Calculated properties

At the G0W0@ωB97X-D3(BJ)//ωB97X-D3(BJ) level, gaseous Ni(OH)(acac) (name: (acetylacetonato)(hydroxo)nickel) (remark: not checked against measurements) shows an electron binding energy of occupied level 37, numbered downward from the highest with degenerate levels taken together of 19.6 eV, an electron binding energy of occupied level 38, numbered downward from the highest with degenerate levels taken together of 22.9 eV, an electron binding energy of occupied level 39, numbered downward from the highest with degenerate levels taken together of 24.2 eV, an electron binding energy of occupied level 40, numbered downward from the highest with degenerate levels taken together of 25.0 eV, an electron binding energy of occupied level 41, numbered downward from the highest with degenerate levels taken together of 29.2 eV and an electron binding energy of occupied level 42, numbered downward from the highest with degenerate levels taken together of 31.8 eV.